1. HF-adsorbed anatase TiO₂(001) (3.1 HF/nm², initially bare), 1.28 nm^2 surface supercell: HSE06//r²SCAN+rVV10 (remark: a rebuilt layer, which a real surface needn't reach; the starting surface has a lower form) E_v of the slab's upper half relative to E_vac -8.66 eV, conduction band minimum of the slab's upper half relative to vacuum -4.79 eV
2. OH/H-terminated Ge(100)-(2×1), one OH and one H per dimer with the OH all on one side of the row, with 0.8 OH per nm² replaced by F, 1.28 nm^2 surface supercell: HSE06//r²SCAN+rVV10 (remark: r2SCAN+rVV10 missed its lab check on level shifts) E_v of the slab's upper half relative to E_vac -5.54 eV, conduction band minimum of the slab's upper half relative to vacuum -3.79 eV
3. diamond(100)-(2×1) whose dimer atoms each carry one H, with 3.0 HCl adsorbed per nm², 1.01 nm^2 surface supercell: r²SCAN+rVV10 (remark: a rebuilt layer, which a real surface needn't reach; this method missed its lab check on level shifts) E_v of the slab's upper half relative to E_vac -5.13 eV, conduction band minimum of the slab's upper half relative to vacuum -1.23 eV
4. rearranged form of fluorinated hexagonal La2O3(0001), with F, 1.20 nm^2 surface supercell: HSE06//r²SCAN+rVV10 E_v of the slab's upper half relative to E_vac -7.08 eV, conduction band minimum of the slab's upper half relative to vacuum -0.87 eV